Simulation summary

Rh2O3(II)-type indium sesquioxide by r2SCAN -> square root of the a-axis mean-square displacement of In at 298 K 0.066 Å, root-mean-square displacement of indium atoms along b at 298 K 0.063 Å, rms displacement of In along c at 298 K 0.064 Å, square root of the a-axis mean-square displacement of O at 298 K 0.075 Å, root-mean-square displacement of oxygen atoms along b at 298 K 0.072 Å, rms displacement of O along c at 298 K 0.074 Å
BiFeO3 [C2/c] by r2SCAN+U -> square root of the a-axis mean-square displacement of O at 298 K 0.098 Å, root-mean-square displacement of oxygen atoms along b at 298 K 0.095 Å, rms displacement of O along c at 298 K 0.093 Å
BaY6Si3B6O24F2 [P3m1] by r2SCAN -> rms displacement of Ba along c at 298 K 0.086 Å, u_rms,⊥c(Ba, 298 K) 0.079 Å, rms displacement of Y along c at 298 K 0.067 Å, u_rms,⊥c(Y, 298 K) 0.061 Å, rms displacement of Si along c at 298 K 0.063 Å, u_rms,⊥c(Si, 298 K) 0.061 Å
Pb2OClF [Cmme] by r2SCAN -> square root of the a-axis mean-square displacement of Cl at 298 K 0.149 Å, root-mean-square displacement of chlorine atoms along b at 298 K 0.176 Å, rms displacement of Cl along c at 298 K 0.143 Å, square root of the a-axis mean-square displacement of F at 298 K 0.135 Å, root-mean-square displacement of fluorine atoms along b at 298 K 0.149 Å, rms displacement of F along c at 298 K 0.119 Å